DFT results

[r2SCAN with HSE06 band edges] InO [I4/mmm, #139], carbon replacing oxygen, defect formation energy minimized over growth conditions: formation energy (EF = Eg/2) = 3.91 eV
[r2SCAN with HSE06 band edges] ZnPtF6 [R-3], Pt on Zn's site, in the growth that favours it most (remark: further charges may be stable): formation energy (EF = Eg/2) = 0.36 eV
[r2SCAN with HSE06 band edges] Y₃CuGeS₇ [P6₃, #173], yttrium-on-germanium antisite defect, defect formation energy minimized over growth conditions (remark: further charges may be stable): formation energy (EF = Eg/2) = 1.90 eV
[r2SCAN+rVV10 with HSE06 band edges] C₈H₆Cl₂O₄ [Pnma, #62], nitrogen replacing oxygen, Wyckoff 8d, x = 0.1, y = 0.1, z = 0.12, at equilibrium with the competing phases the host would decompose into: formation energy (EF = Eg/2) = 1.41 eV
[r2SCAN with HSE06 band edges] barium tetragermanate-type BaSi₄O₉ [P321, #150], nitrogen replacing oxygen, Wyckoff position 6g (0.11, 0.79, 0.33), chemical potential limit giving the lowest defect formation energy (remark: further charges may be stable): formation energy (EF = Eg/2) = 1.70 eV
[r2SCAN with HSE06 band edges] orthorhombic BiTaO₄, bismuth-on-tantalum antisite defect, defect formation energy minimized over growth conditions (remark: further charges may be stable): formation energy (EF = Eg/2) = 1.20 eV
[r2SCAN+rVV10 with HSE06 band edges] BaHgSe2 [Pmc21], Hg on Ba's site, site 2a at 0 0.39 0.32, in the growth that favours it most: formation energy (EF = Eg/2) = 0.99 eV
[r2SCAN+rVV10 with HSE06 band edges] CsCuS4 [P212121], N on S's site, site 4a at 0.15 0.36 0.85, in the growth that favours it most: formation energy (EF = Eg/2) = 2.53 eV